{"formula": "Ni2AuIn2", "sg": "P3m1", "xc": "HSE06", "V/N [Å^3/atom]": 17}
{"formula": "chalcopyrite CdSiP2", "xc": "PET-OMat-S (machine-learned potential)", "V/N [Å^3/atom]": 22}